Computed values

When a surface O atom (bonded to 2 H and Hf; donating an H bond to Cl, donating an H bond to O; 0.1 Å below the adsorbate-free surface's top heavy atom) beside reacted Si2Cl6 (split into Cl5Si2 (on O) and Cl (with no bond to the surface)) on amorphous HfO2 with 6.7 OH per nm² (coverage 0.84 per nm²) is calculated with PBEsol ΔSCF on r2SCAN+rVV10 geometries (remark: its lab check passed, but had no case like this; one small patch, and a learned potential made the glass; other products may be lower), the O 1s binding energy (referenced to the vacuum level of the adsorbate-free surface, calibrated to one measured line) is 537.66 eV and the XPS chemical shift of O 1s from the substrate component is 3.15 eV.
When P_Si-v_O in α-quartz silicon dioxide (spin magnetic moments of 0 and 1 μB in charge states +1 and 0, respectively, metastable in charge state 0) is calculated with r2SCAN (remark: from an extrapolated curve; such values missed their lab check), the structural relaxation energy of the q = 0 state from the atomic positions of the q = +1 state is 2.30 eV.
We ran PBEsol on rutile TiO2 with 1 Be for Ti and 2 interstitial H in 16 formula units (lowest arrangement found, stress-free, space group P1, the ideal rutile cell's axes a ≤ b) (remark: the same calculation in r2SCAN+rVV10 missed its lab check; the rutile cell is partly reconstructed; the rutile cell can't hold a distortion that may lower it; the cell is polar, so this may be a frozen ferroelectric's response; undoped rutile TiO2 comes out much too soft) and found that its soft TO mode frequency for E ∥ a is 79 cm⁻¹, its soft-mode frequency along the b axis is 86 cm⁻¹, its frequency of the c-polarised soft phonon is 63 cm⁻¹, its Δε_soft/ε_ion along a is 0.14, its fractional soft-mode contribution to ε_ion along b is 0.12 and its relative weight of the soft mode in the phonon part of the permittivity (E ∥ c) is 0.48.
We ran r2SCAN on t-Hf0.5Zr0.5O2 (space group P42/nmc) co-doped with 3.12% Al and 3.12% Sc on cation sites plus 1.56% compensating V_O per O site (zero stress, one Hf15Zr15AlScO63 special quasirandom structure (SQS)) (remark: not checked against measurements; the tetragonal cell is distorted, and is tetragonal only on average) and found that its calculated energy gap (counting any defect levels) is 4.57 eV.
We ran ωB97M-V//ωB97X-D3(BJ) on the gas-phase dissociation Rh(Me-amd)⁻ → Rh + Me-amd⁻ (Me-amd: N,N'-dimethylacetamidinato) (remark: not checked against measurements; a ground state's spin is unsure; an atom's spin-orbit lowering may be too small) and found that its E_diss at 0 K is 1.59 eV.
We ran PBEsol on randomly placed interstitial N atoms in NiSi (space group Pnma) (12.0 per 100 lattice sites) (remark: a cell changed shape, which a film might not allow) and found that its density of states at the Fermi level is 0.34 states/(eV atom).
When the reaction PhNMe2 → C8H10N* + H* (by C-H scission; PhNMe2 = N,N-dimethylaniline) on bare Mo(110) slab (10 Pa gas pressure, 1.12 nm² cell) is calculated with transition-state theory on r2SCAN+rVV10 (remark: this method missed its lab check on sticking probabilities), the Arrhenius activation energy for reaction from the adsorbed state (250 °C) is 0.71 eV, the base-10 logarithm of the Arrhenius A factor for reaction from the adsorbed precursor state in s⁻¹ at 250 °C is 13.4, the log10 of the first-order rate constant for reaction of the adsorbed species, in s⁻¹, at 250 °C is 6.6, the log10(k_−1/s⁻¹) for the reverse step at 250 °C is -1.8 and the log10 of the reaction probability per impingement at T = 250 °C is 0.0.
When Ge on Zr's site next to interstitial F in monoclinic ZrO2 (space group P21/c) (charge -3, atom: O with 1 Ge at 1.94 Å, 2 Zr at 2.07 to 2.12 Å and 1 F at 2.47 Å, 1.9 Å from the defect) is calculated with HSE06 ΔSCF on r2SCAN geometries (remark: such values missed their lab check), the ΔE_B(O 1s) relative to the same site in the perfect lattice is -0.72 eV and the O 1s core-level shift with respect to the site-averaged pristine bulk value is -0.97 eV.
We ran r2SCAN+rVV10 on the F_Te defect in α-arsenic(III) telluride (Wyckoff letter i, multiplicity 4, bonded to 3 As, mean bond length 2.82 Å) and found that its nearest-neighbour distance d_NN of F (neighbour: As), charge +1 is 1.81 Å, its displacement of F from the lattice site in charge state +1 is 1.11 Å, its nearest-neighbour distance d_NN of F (neighbour: As), charge -1 is 1.85 Å and its displacement of F from the lattice site in charge state -1 is 1.23 Å.
When S on C's site at the Si core of the basal 90° Shockley partial in SiC (space group P63mc) (4H polytype, Burgers vector 1/3⟨1-100⟩, line along ⟨11-20⟩, glide plane (0001), core structure: glide set, with the double-period reconstruction, one defect per 12.3 Å of line) is calculated with r2SCAN (remark: not checked against measurements), the charge transition level ε(+2/+1) at the dislocation core, relative to the bulk VBM is 2.08 eV, the charge transition level ε(+1/0) at the dislocation core, relative to the bulk VBM is 2.21 eV, the ε(+2/+1) − E_VBM in the bulk is 2.11 eV and the ε(+1/0) − E_VBM in the bulk is 2.38 eV.
We ran ωB97M-V/C-PCM//B3LYP-D4 on HCl-mediated Ga–N bond scission in the GaN model cluster Ga(OH)2(H2O)-NHGa(OH)2(H2O) in water (3 extra explicit H2O, [preassociated etchant] = 1 M, via initial coordination of the entering group to the metal) (remark: this method missed its lab check; includes the metal's uptake of water; the metal may hold too few waters; forms with a further bridge, which can be much lower, were left out) and found that its Gibbs free energy of the reactant complex relative to the separated reactants at 25 °C is -18.6 kJ/mol, its Gibbs free energy of the intermediate (bond intact, new non-water ligand on the metal) relative to the separated reactants at 25 °C is -53.8 kJ/mol, its relative free energy of TS2 at 25 °C (Ga-N cleavage, separated reactants taken as zero) is -16.5 kJ/mol and its G(product complex) − G(separated reactants) at 25 °C is -71.9 kJ/mol.
We ran transition-state theory on r2SCAN+rVV10 (no better than guessing on published processes) on the initial uptake of MoCl5 after the inhibitor 1,3-dimethylimidazol-2-ylidene (100 Pa; a full layer wherever it stays) on bare TiN(100) vs. a-SiO2, σ(OH) = 4.1 nm⁻² (under 10 Pa of precursor) (remark: this method missed its lab check on sticking probabilities; first steps on ideal surfaces, not a film's selectivity; one patch of a glass that a learned potential made; the slab has a lower form; this approach missed its lab check on selectivity; uptake on SiO2 may be too low; uptake on TiN(100) may be too high) and found that its decimal log of the ratio of uptake rates on TiN(100) and on SiO2 at 250 °C is 0.0, its decimal log of the ratio of uptake rates on TiN(100) and on SiO2 at 400 °C is 1.8 and its decimal log of the ratio of uptake rates on TiN(100) and on SiO2 at 550 °C is 2.2.
When the reaction of adsorbed CoCl2 with adsorbed Si to form adsorbed CoCl and adsorbed SiCl on the Si-terminated (111) facet of CoSi2 is calculated with harmonic transition-state theory on optB88-vdW//rev-vdW-DF2 (remark: the same calculation in rev-vdW-DF2 missed its lab check on barriers), the log10(k_f/s⁻¹) at 200 °C, per site at unit coverages is 8.5, the log10(k_f/s⁻¹) at 300 °C, per site at unit coverages is 9.2, the log10(k_f/s⁻¹) at 400 °C, per site at unit coverages is 9.8 and the log10(k_rev/s⁻¹) at 300 °C, per site at unit coverages is 7.1.
When [Ba(C4H4O6)(H2O)7] dissolved in water (distorted bicapped square antiprismatic, singlet, ligand bound by 2 alcohol OH and 1 carboxyl O, protonated at coordinated alcohol O ×2; ligand, in any protonation state: L-tartrate) is calculated with ωB97M-V/SMD//B3LYP-D4 with no outer waters, the lowest Wiberg bond order from Ba to the ligand's alcohol OH is 0.03, the highest Wiberg bond order from Ba to the ligand's alcohol OH is 0.04, the smallest Wiberg bond order among the Ba–OH2 bonds is 0.03 and the maximum barium–water bond order (Wiberg) is 0.04.
We ran ωB97M-V/SMD//B3LYP-D4 on the reaction of [Si(OH)3(SiH2BH3)]⁻ with HF in water to give [SiH3(BH3)]⁻ and SiF(OH)3 (purely implicit solvation in pure water, undissociated molecules at 1 M) (remark: ωB97M-V favors borates' fluorination far too much, to judge by measurements; the continuum hydrates HF too weakly; continuum solvation is poor at so high a charge) and found that its ΔG_rxn at 25 °C is -159.8 kJ/mol and its change in electronic energy on reaction is -147.6 kJ/mol.
When the first intermediate in silicon nitride wet etching, modeled as aqueous Si-N hydrolysis of the Si(NHSiH3)2(NH2)-NHSiH3 cluster with assistance from H3PO4 (3 further explicit waters, etchant at 1 mol/L, associative path; at this point: adduct) is calculated with B3LYP-D4/C-PCM, the r(Si–N_leaving) is 1.773 Å, the interatomic distance between Si and O in the new bond is 1.873 Å and the angle subtended at the central atom by the added group and the leaving group is 90 deg.
We ran RPBE//rev-vdW-DF2 on oxygen transfer from adsorbed MoOBr4 to the Si-terminated (10-11) surface of hexagonal MoSi2 to form adsorbed MoBr4 (remark: only an estimate, as no saddle converged; further bonds break past the saddle) and found that its transition-state energy relative to the gas-phase reactant is -1.13 eV.
When polar orthorhombic (space group No. 29) ZrO2 co-substituted with La (3.12% of cation sites) and Ga (3.12% of cation sites) plus compensating O-site vacancies (1.56% of O sites) (stress-free, one Zr30LaGaO63 SQS, most favourable unconstrained ferroelectric reversal path identified in a cell of 32 f.u.) is calculated with r2SCAN+rVV10 (remark: not checked against measurements), the energy barrier to polarisation reversal, ΔE_b is 22.3 meV per formula unit.
We ran LAK on r2SCAN geometries on an O atom (bonded to 3 In at 2.07 to 2.10 Å) in amorphous indium gallium zinc oxide with an atomic ratio of In:Ga:Zn = 10:1:1 (no defects, quench #2) (remark: such values missed their lab check; a learned potential made the glass) and found that its ¹⁷O quadrupolar coupling constant C_Q is 4.81 MHz.
When a free pair of neutral sodium and scandium atoms (lowest electronic state found, head-on collision, vs. center-of-mass energy) is calculated with scalar-relativistic MP2 (remark: not checked against measurements), the internuclear separation at closest approach for E = 1000 eV is 0.4088 Å and the internuclear separation at closest approach for E = 3000 eV is 0.2503 Å.
We ran r2SCAN ΔSCF on r2SCAN+rVV10 geometries on an N atom (in C7H18NSi, which has no bond to the surface; bonded to H, 2 C and Si; donating an H bond to O) of reacted trimethyl(pyrrolidino)silane (turned into C7H18NSi (with H from the slab, with no bond to the surface)) on TiN(111) with a complete O monolayer at the would-be N positions and 1/3 ML of H bound to O (surface coverage 1.08 nm⁻²) (remark: its lab check passed, but had no case like this; an idealized termination; other products may be lower) and found that its N 1s BE shift from the substrate line (initial-state part only) is 2.46 eV.
We ran rev-vdW-DF2 on CH3CHC(O)CHCCHCHC(a) → CH3CHC(O)CHC(a) + CHCHC(a) on the ruthenium (0001) surface (remark: not checked against measurements) and found that its reaction energy with each species adsorbed separately is 0.23 eV.
When an O atom (bonded to 1 In and 3 Zn at 1.90 to 2.27 Å) in a-InZnO (In:Zn = 1:1) (no defects, quench #1) is calculated with LAK on r2SCAN geometries (remark: such values missed their lab check; a learned potential made the glass), the ¹⁷O quadrupolar coupling constant C_Q is 3.39 MHz.
When the second transition state in the aqueous cleavage of the Si-H bond of Si(OSiH3)2(SiH3)-H (a cluster model of silicon's native oxide) by HF2⁻ (3 further explicit waters, etchant at 1 mol/L, associative path; at this point: Si-F forms, Si-O breaks and H transfer) is calculated with ωB97M-V/SMD//B3LYP-D4, the Si-H Wiberg bond order (bond to the leaving group) is 0.89, the central Si atomic charge (IAO) is 1.18 e and the q_IAO(leaving H) is -0.17 e.
We ran LAK + Boltzmann transport with a constant mean free path on LuMo6Se8 Chevrel phase (cell and coordinates from the r²SCAN meta-GGA) (remark: the same calculation in r2SCAN missed its lab check; the mean Hall coefficient's sign depends on the scattering that is assumed; so anisotropic that a polycrystal's value can lie far from the mean) and found that its weak-field ordinary Hall coefficient at 295 K with the magnetic field along the a axis is 10.8 ×10⁻¹⁰ m³/C, its low-field ordinary Hall coeff. (295 K, B ∥ c, n-type negative) is -28.3 ×10⁻¹⁰ m³/C and its orientationally averaged weak-field ordinary Hall coefficient at 295 K is -2.21 ×10⁻¹⁰ m³/C.
We ran r2SCAN on a Zn atom (bonded to 4 O; 2.52 Å from the defect) at an O vacancy holding one H (charge -1; as H on metal; the missing O was bonded to 3 In; nearest metals In at 1.9 Å, In at 2.0 Å, In at 2.2 Å, Zn at 3.0 Å and In at 3.1 Å) in amorphous InGaZnO4 (a-InGaZnO4) (remark: such values missed their lab check; a learned potential made the glass; it may ionize in a larger cell; metals trap two of the electrons, and in HSE06 such forms are almost never as stable as charge +1) and found that its C_Q(⁶⁷Zn) is -24.9 MHz and its quadrupolar asymmetry parameter η_Q is 0.67.
We ran transition-state theory with Eckart tunneling on ωB97M-V//ωB97X-D3(BJ) on the gas-phase oxidative addition Ni(CO)3 + HI → NiHI(CO)3 (remark: this method missed its lab check on rates; one step's saddle wasn't found in DFT; may be far slower at low pressure) and found that its log₁₀ reaction probability per collision (100 °C, high-pressure limit) is -5.6, its log₁₀ reaction probability per collision (200 °C, high-pressure limit) is -5.2, its log₁₀ reaction probability per collision (300 °C, high-pressure limit) is -5.0 and its log₁₀ reaction probability per collision (400 °C, high-pressure limit) is -4.8.
We ran ωB97M-V/C-PCM//B3LYP-D4 on H3PO4-mediated Sn–O bond scission in the SnO2 model cluster Sn(OH)3-OSn(OH)3 in water (3 additional explicit water molecules, 1 M etchant, pathway in which the metal first binds the incoming group) (remark: this method missed its lab check; in ωB97M-V/SMD it lies below a neighboring minimum, so is no barrier from that side; includes the metal's uptake of water; the metal may hold too few waters; forms with a further bridge, which can be much lower, were left out) and found that its relative Gibbs energy of TS2 (2 H transfers, 25 °C, separated reactants = 0) is -40.6 kJ/mol and its ΔG‡ for Sn-O bond cleavage via TS3 measured from the separated reactants at 25 °C is -49.6 kJ/mol.
We ran transition-state theory on ωB97M(2)//PBE0-D3(BJ) on the gas-phase reaction TaCl5 + SiH4 → TaHCl4 + SiH3Cl (remark: not checked against measurements) and found that its log10 of the reaction frequency per molecule (s⁻¹) in 100 Pa of co-reactant at 200 °C is -5.3, its log10 of the reaction frequency per molecule (s⁻¹) in 100 Pa of co-reactant at 300 °C is -3.8 and its log10 of the reaction frequency per molecule (s⁻¹) in 100 Pa of co-reactant at 400 °C is -2.8.
When the gas-phase dissociation BEtCl → BCl + C2H5 is calculated with r2SCAN-D4//ωB97X-D3(BJ) (remark: not checked against measurements), the BDE at 0 K is 2.81 eV.
When the Si_Mo defect in 2H-molybdenum ditelluride is calculated with DD-RSH-CAM (remark: a charge may not be stable), the (1-/2-) double acceptor level above the valence band is 1.06 eV and the (1-/2-) double acceptor level below the conduction band is 0.08 eV.
When Lu2Au (space group Pnma, No. 62) (geometry optimized at the r²SCAN level, axis convention b < a < c) is calculated with r2SCAN, the ⟨v_F⟩ is 3.40 ×10⁵ m/s.